DFT results

Calculations on C<sub>2</sub>FNO (space group P-1, No. 2) with TASK (remark: doubtful) yield an effective mass of electrons of 6.37 m_e.
With r2SCAN, we obtain for Al<sub>5</sub>P<sub>2</sub>AsBi<sub>2</sub> (space group I-4m2, No. 119) an effective mass of electrons of 0.25 m_e.
With PBEsol, we obtain for In<sub>2</sub>Ga<sub>2</sub>BN<sub>5</sub> (space group Imm2, No. 44) an effective mass of electrons of 0.12 m_e.
With r2SCAN, we obtain for Sr2Hf2ZrO8 (space group C2/m) an effective mass of electrons of 1.20 m_e.